DFT results

[r2SCAN ΔSCF on r2SCAN+rVV10 geometries] clean NiSi(010) surface (indexed in Pnma with b as the shortest axis), surface Ni atom (bonded to 5 Si, and to N of the adsorbate; 1.7 Å below the adsorbate-free surface's top heavy atom) beside reacted NO (split into N (on Ni and Si) and O (on Si)), coverage 0.89 × 10¹⁴ cm⁻² (remark: its lab check passed, but had no case like this; the thin slab distorts; the surface is metastable, as it has a lower form; its calibration, in a metal, may not carry over; other products may be lower): core-level Ni 2p3/2 binding energy (from the Fermi level, calibrated to one measured line) = 853.24 eV
[r2SCAN ΔSCF on r2SCAN+rVV10 geometries] clean (110) surface of NiAl, surface Ni atom (bonded to 6 Al and 4 Ni, and to Cl of the adsorbate; 0.1 Å below the adsorbate-free surface's top heavy atom) beside reacted SiMe2Cl2 (split into C2H6ClSi (on Al and Ni) and Cl (on Al and Ni)), coverage 1.08 × 10¹⁴ cm⁻² (remark: its lab check passed, but had no case like this; other products may be lower): core-level Ni 2p3/2 binding energy (from the Fermi level, calibrated to one measured line) = 852.50 eV, core-level Ni 2p3/2 binding-energy shift (relative to the substrate's own line) = -0.37 eV, initial-state part of the Ni 2p3/2 shift (relative to the substrate's own line) = -0.29 eV, final-state (screening) part of the Ni 2p3/2 shift (relative to the substrate's own line) = -0.08 eV